Calculated properties

Calculations on Sc substituting for Ti (site 4 of 5) in Nb3Ti5C8 (R3m) (20% Sc) with DFT-PBEsol yield a DOS within ~0.4 eV of EF of 0.270 states/eV per atom.